{"formula": "ZrHf4N5", "sg": "R-3m, #166", "xc": "DFT-r2SCAN", "density of states within about 0.2 eV of the Fermi energy [states/eV per atom]": 0.318}
{"formula": "Ta3CN2", "sg": "Amm2, #38", "case": "(010) plane strained biaxially by +1.5%", "xc": "DFT-PBEsol", "remark": "doubtful: the average over energy may be far from the value at the Fermi level itself, and can even change the other way", "density of states within about 0.2 eV of the Fermi energy [states/eV per atom]": 0.219}
{"formula": "MoW4C5", "sg": "Cm, #8", "xc": "DFT-PBEsol", "density of states within about 0.2 eV of the Fermi energy [states/eV per atom]": 0.161}
{"formula": "lanthanum trihydride", "sg": "Fm-3m, #225", "case": "under uniaxial strain of +0.5% in the [110] direction", "xc": "DFT-PBE", "remark": "doubtful", "density of states within about 0.2 eV of the Fermi energy [states/eV per atom]": 0.023}
{"formula": "NiFe", "sg": "R-3m, #166", "xc": "DFT (LDA)", "density of states within about 0.2 eV of the Fermi energy [states/eV per atom]": 0.927, "⟨vF⟩ [10⁵ m/s]": 3.412, "spin polarisation of the electronic states near the Fermi level [%]": -57.94, "maximum local spin moment [Bohr magnetons]": 2.522, "lab value": "Fe0.5Ni0.5 (alloy, Fm-3m): ordered moment = 2.54 μB (single crystal, for Fe, 300 K, disordered, neutron scattering)"}
{"formula": "Ti3Co3Ge2Si", "sg": "P-62m", "xc": "PW91", "remark": "doubtful: the average over energy may be far from the value at the Fermi level itself, and can even change the other way", "density of states within about 0.2 eV of the Fermi energy [states/eV per atom]": 0.854}
{"formula": "ScBN2", "sg": "C2/m, #12", "case": "(001) plane strained biaxially by -2.4%", "xc": "DFT (LDA)", "density of states within about 0.2 eV of the Fermi energy [states/eV per atom]": 0.155}
{"formula": "V2TiN3", "sg": "I4/mmm, #139", "xc": "WC", "density of states within about 0.2 eV of the Fermi energy [states/eV per atom]": 0.709}
{"formula": "Si5C3Ge2", "sg": "R3m", "case": "+1% biaxial strain in the (0001) plane", "xc": "DFT (LDA)", "density of states within about 0.2 eV of the Fermi energy [states/eV per atom]": 0.216}
{"formula": "NbTaS2Se2", "case": "freestanding sheet, +2% uniaxial strain along the shortest lattice vector, other dimensions fixed", "xc": "DFT-PBEsol", "density of states within about 0.2 eV of the Fermi energy [states/eV per atom]": 0.516, "ΔE vs. the undeformed cell [meV/atom]": 3.176, "in-plane uniaxial stress (+ tensile, − compressive) [N/m]": 1.588}
{"formula": "Hf4PtCd", "sg": "C2/m", "xc": "TPSS", "density of states within about 0.2 eV of the Fermi energy [states/eV per atom]": 0.605}
{"formula": "post-perovskite calcium iridate", "case": "(001) plane strained biaxially by +0.5%", "xc": "DFT-PBE", "density of states within about 0.2 eV of the Fermi energy [states/eV per atom]": 0.497, "spin polarisation of the electronic states near the Fermi level [%]": -23.91, "maximum local spin moment [Bohr magnetons]": 0.343, "ΔE vs. the undeformed cell [meV/atom]": 0.519, "mean biaxial stress (tension positive) [GPa]": 1.628}
{"formula": "Ti2CS2", "sg": "I4/mmm, #139", "case": "shear strain of +3.38% between the [110] and [001] directions", "xc": "DFT (LDA)", "density of states within about 0.2 eV of the Fermi energy [states/eV per atom]": 0.330}
{"formula": "Ba2RuSnO6", "sg": "P4/mmm", "xc": "DFT-r2SCAN", "density of states within about 0.2 eV of the Fermi energy [states/eV per atom]": 0.176}
{"formula": "Pt2Al3", "sg": "P-3m1", "xc": "DFT-r2SCAN", "density of states within about 0.2 eV of the Fermi energy [states/eV per atom]": 0.164, "temperature of fusion (T_fus) [K]": 1795, "lab value": "melting point = 1527 °C"}
{"formula": "hexagonal molybdenum phosphide", "xc": "DFT-r2SCAN", "density of states within about 0.2 eV of the Fermi energy [states/eV per atom]": 0.380, "⟨vF⟩ [10⁵ m/s]": 6.285}